surface-bound CH3C(CH2)NC(CH3)NCH(CH2)CH2 on aluminum-terminated NiAl(100) | RPBE//rev-vdW-DF2 (remark: the same calculation in rev-vdW-DF2 missed its lab check) | formation energy (against CH4(g), NH3(g) and H2(g)) 7.91 eV
SiH3SiH2(ads) on Ru(0001) at a preadsorbed hfac coverage of 1.3 nm⁻², 1.59 nm² cell, hfac: hexafluoroacetylacetonate | RPBE//rev-vdW-DF2 (remark: the same calculation in rev-vdW-DF2 missed its lab check on clean surfaces; a bond is so stretched that an adsorbate may be little more than its pieces; an adsorbed state may be short-lived) | formation energy (against SiH4(g) and H2(g)) -3.35 eV